Computed values

Within ωB97M-V//r2SCAN+rVV10 with a CCSD(T) cluster correction, the etch step (*Ge)(*GeH)(*Si)SiH + HF(g) + HF(g) → (*Ge)(*GeH)(*Si)SiF + HF(g) + H2(g) (HF replacing H, with a second HF as the proton's relay) on Si₀.₅Ge₀.₅(100)-(2×1) surface, each dimer atom capped by one H (initial bond lengths at one Si site: Si–H 1.49 Å, Si–Si 2.36 Å, Si–Ge 2.40 and 2.45 Å, cell area 1.22 nm²) (remark: r2SCAN+rVV10 missed its lab check on barriers; one random arrangement of the alloy) is found to have an activation barrier (from the adsorbed state) of 1.60 eV, a transition-state energy (relative to the separated reactants) of 1.14 eV and a reverse barrier (from the adsorbed products) of 2.48 eV.